Compound; Symmetry; Case; Method; Remark; Result
trigonal GeSi8C3; P3m1; neutral v_Si defect (site 6 of 8), 36-site supercell, all Δμ = 0 relative to the elemental phases; PBEsol; doubtful; formation energy -1.5 eV
WMoS4; Pmma; -; PET-MAD-S 1.6+D3(BJ) (machine-learned potential); -; E_form -1.0 eV/atom
orthorhombic ZrVSi2; Pmn21; (100)-oriented surface, thickness t = 3.7 Å; PBE; -; D(E) averaged from about 0.2 eV below to about 0.2 eV above E_F 0.841 states/eV per atom
Si4Sn3Ge; Pm; -; PET-OMAD-S (machine-learned potential); -; volume per atom 25 Å3/atom
trigonal In6Ga6TeS2Se9; P31m; -; PBE+D3(BJ); -; average electron effective mass 0.10 m0
orthorhombic NiSi; Pmmn; (010)-oriented surface, thickness t = 9.8 Å; PBE; -; D(E) averaged from about 0.2 eV below to about 0.2 eV above E_F 0.359 states/eV per atom
α-Ga2O3; R-3c; neutral v_Ga defect, gallium-rich, 40 atoms/cell; PBEsol; -; formation energy 9.4 eV
W2Mo; Fmmm; -; PW91+SOC; -; "D(E) averaged from about 0.2 eV below to about 0.2 eV above E_F 0.516 states/eV per atom; average Fermi velocity 6.958 10⁵ m/s"